Calculated properties

monoclinic ZrO2 (No. 14), V_{O}-Mg_{Zr} associate, charge +1, spin 1/2, on the O site with 3 Zr at a mean 2.09 Å, about C1 symmetry, nucleus: O with 3 Zr at 2.05 to 2.20 Å, 2.6 Å from the atom with the most spin by HSE06 (remark: this charge is never the stable one) -> isotropic ¹⁷O hyperfine coupling a -16.1 MHz, axial ¹⁷O hyperfine coupling b (A∥ = a + 2b) -12.1 MHz, net spin on the atom (in its Voronoi cell) 0.069 electrons, net s spin on the atom (in its PAW sphere) 0.002 electrons, net p spin on the atom (in its PAW sphere) 0.062 electrons
monoclinic HfO2 (P21/c), In on Hf's site next to Sc on Hf's site, charge -1, spin 1/2, about C1 symmetry, nucleus: O with 2 Hf at 2.05 to 2.07 Å and 1 Sc at 2.15 Å, 2.4 Å from the atom with the most spin by HSE06 (remark: a lower, rearranged state exists) -> isotropic ¹⁷O hyperfine coupling a -40.4 MHz, axial ¹⁷O hyperfine coupling b (A∥ = a + 2b) -34.7 MHz, quadrupole coupling eQVzz/h of ¹⁷O -3.31 MHz, field-gradient asymmetry η 0.53, net spin on the atom (in its Voronoi cell) 0.210 electrons, net s spin on the atom (in its PAW sphere) 0.006 electrons